DFT results

[DFT (PBEsol)] ZrTa2HfN4 in Cmmm, at 3 GPa: electronic DOS in a window of about ±0.2 eV centered on the Fermi energy = 0.380 states/eV per atom
[PET-OMat-S (machine-learned potential)] PbSn9 in C2, monoclinic: enthalpy of formation = 0.04 eV atom⁻¹
[DFT (PBE)] MnCuCd2 in P4/mmm, tetragonal, +2.4% biaxial strain parallel to (001): a = 3.170 Å, c = 6.888 Å, mass density = 8.237 g/cm3, mean distance to the closest neighbouring atom = 2.800 Å, distance from manganese to the closest atom in its first coordination shell = 2.882 Å, longest center-to-vertex distance in the Mn coordination polyhedron = 3.170 Å
[DFT (PBE)] ordered In0.5Al0.5As in F-43m, cubic: directionally averaged hole effective mass (harmonic mean) = 0.145 m0
[WC] NbWCN in P3m1, trigonal, +1.2% biaxial strain parallel to (0001): computed E_gap = 0.00 eV
[DFT (PBE)] LiAg3Cl4 in C2/m, monoclinic, -1.5% biaxial strain parallel to (001): longest center-to-vertex distance in the Li coordination polyhedron = 2.721 Å, lattice strain Δd/d_0 of the (001) planes = 2.043 %
[r²SCANh] GeBiSbTe4 in R-3m, rhombohedral, external pressure of 4 GPa: computed E_gap = 0.38 eV; vs experiment: GeBiSbTe4 (trigonal, R-3m) at ambient pressure: band gap 0.2 eV
[DFT (PBEsol)] Fe4PtNi3 in C2/m, monoclinic, biaxially strained by +2% in the (001) plane, cell otherwise fixed: mean distance to the closest neighbouring atom = 2.515 Å, distance from platinum to the closest atom in its first coordination shell = 2.572 Å, longest center-to-vertex distance in the Pt coordination polyhedron = 2.591 Å
[DFT (LDA)] NiPdIn2 in C2/m, monoclinic, in the unit cell of NiAuIn2: electronic DOS in a window of about ±0.4 eV centered on the Fermi energy = 0.475 states/eV per atom
[optB88-vdW] Rb2ZrWCl6 in P-3m1, trigonal: computed E_gap = 0.34 eV
[hybrid DFT (HSE06)] Ca4AsNbS8 in C2/m, monoclinic, in the unit cell of Ca4SbNbS8: computed smallest direct gap = 1.016 eV
[BLYP] ScAs in Fm-3m, cubic, in the unit cell of YAs: bulk elastic modulus = 33 GPa
[DFT (PBEsol)] BaZn2F6 in P-3m1, trigonal (remark: doubtful): directionally averaged hole effective mass (harmonic mean) = 7.001 m0
[PET-MAD-S 1.6+D3(BJ) (machine-learned potential)] ordered AlTa0.5Nb0.5O4 in Cm, monoclinic: atomic volume = 11.8 Å³ per atom
[DFT (r2SCAN)] Sc2GeHfO6 in R-3, rhombohedral, external pressure of 3 GPa: atomic volume = 13.0 Å³ per atom
[DFT (r2SCAN)] BiSbSe2Te, nanosheet, strained +1% along both in-plane axes: lowest Γ-point phonon frequency excluding acoustic modes (imaginary reported as negative) = 43.10 cm-1
[SevenNet-0 (machine-learned potential)] In3Ga2AlN6 in Cm, monoclinic, -1% uniaxial deformation along [001]: E(ε) − E(0) = 0.713 meV/atom, stress along the uniaxial loading direction (positive for tension) = -1.666 GPa
[MACE-MPA-0 (machine-learned potential)] YScAlN3 in P3m1, +1% biaxial strain in the (0001) plane (remark: without LO-TO splitting): highest Γ-point phonon frequency = 638 cm-1
[DFT (PBE)] AlBN2 in R3m, -0.5% biaxial strain in the (0001) plane: lattice strain Δd/d_0 of the (0001) planes = 0.143 %
[DFT (r2SCAN)] Ta3N5 in Imm2, orthorhombic, -3% biaxial strain parallel to (001) (remark: doubtful): E(ε) − E(0) = 40.22 meV/atom
[DFT (PBE)] TiSi2TaC4 in P3m1, trigonal, +3% uniaxial deformation along [0001]: computed E_gap = 0.00 eV
[DFT (r2SCAN)] PbSi2N4 in I-42d, tetragonal: bulk elastic modulus = 190 GPa
[GFN1-xTB (tight binding)] SnSi11 in Cm, monoclinic: atomic volume = 22.6 Å³ per atom
[DFT (PBEsol)] ordered Sr0.5Ca0.5F2 in R-3m, rhombohedral, +3% biaxial strain parallel to (0001): atomic volume = 15.1 Å³ per atom